DFT results

gas-phase reaction CH3CH2OH + Si(NH2)4 → NH3 + Si(NH2)3(OCH2CH3), second reactant: a molecular model of an amino group; surface modeled: silicon nitride by ωB97X-D3(BJ) → entropy of activation at 298 K with respect to the free reactants (singlet channel, 1 bar standard state) -167.4 J/(mol K), ΔZPE‡ (singlet, relative to separated reactants) -1.2 kJ/mol
gas-phase oxidative addition of NH3 to Ru(tmm)(CO)2 to give RuH(NH2)(tmm)(CO)2, tmm: trimethylenemethane by ωB97X-D3(BJ) → entropy of activation at 298 K with respect to the free reactants (singlet channel, 1 bar standard state) -150.0 J/(mol K), ΔZPE‡ (singlet, relative to separated reactants) -3.1 kJ/mol